{"compound": "Al7PSb6", "space_group": "I-4m2", "system": "uniaxial strain ∥ [100]: +1%", "method": "r2SCAN meta-GGA", "energy relative to the unstrained cell [meV/atom]": 0.798, "uniaxial stress, positive in tension [GPa]": 0.897}